Calculated properties

formula & symmetry & system & functional & remark & result \\
\hline
YSc$_{2}$N & R$\bar{3}$m, no. 166 & - & DFT (PBEsol) & - & unit-cell parameter a 3.237 Å; cell length c 25.16 Å; crystallographic density D$_{x}$ 4.208 g/cm3; average nearest-neighbor distance ⟨d$_{NN}$⟩ 2.476 Å \\
TaRu$_{5}$ & Cmmm, no. 65 & - & HSE06 hybrid DFT & without LO-TO splitting & maximum zone-center phonon frequency (no LO-TO splitting) 252 cm-1 \\
ordered Sn$_{0.5}$Ge$_{1.5}$C & Cm, no. 8 & - & SevenNet-0 (machine-learned potential) & doubtful: it relaxed to a cell whose proportions differ from the given one's by over 8% & lowest optical phonon frequency at Γ (imaginary shown as negative) 46.57 cm-1 \\
CaTlSeI & R3m, no. 160 & - & r2SCAN meta-GGA & - & ε$_{∞}$ (isotropic average) 5.222; mean long-wavelength refractive index 2.285; optical birefringence (extraordinary minus ordinary) 0.052 \\
BaSi$_{6}$N$_{8}$O & Imm2, no. 44 & -1.2% biaxial strain in the (001) plane & HSE06+BSE & - & binding energy of the lowest Q = 0 exciton 0.609 eV; refractive index n at 589 nm with electron-hole interaction 2.096 \\
CaMg$_{2}$Pd$_{3}$ & P4/mmm, no. 123 & - & DFT (PBEsol) & - & mean atomic volume 17 Å³ per atom \\
CaCdZnO$_{3}$ & P2$_{1}$/m, no. 11 & - & DFT (PBEsol) & without LO-TO splitting & maximum zone-center phonon frequency (no LO-TO splitting) 496 cm-1 \\
Ti$_{3}$InN & Pm$\bar{3}$m, no. 221 & +2% biaxial strain in the (001) plane & r2SCAN+D3(BJ)-ATM+SOC & - & mean atomic volume 15 Å³ per atom \\